Calculated properties

When InP (F-43m) (under a constant hydrostatic tension of 2 GPa, in tension along [111], other stresses relaxed, stress and strain counted from the hydrostatic state) is calculated with DFT (r2SCAN), the length of the most stretched In–P bond at 0% tensile strain is 2.584 Å, the length of the most stretched In–P bond at 1% tensile strain is 2.599 Å, the length of the most stretched In–P bond at 2.5% tensile strain is 2.621 Å, the length of the most stretched In–P bond at 5% tensile strain is 2.665 Å, the length of the most stretched In–P bond at 7.5% tensile strain is 2.719 Å and the length of the most stretched In–P bond at 10% tensile strain is 2.780 Å.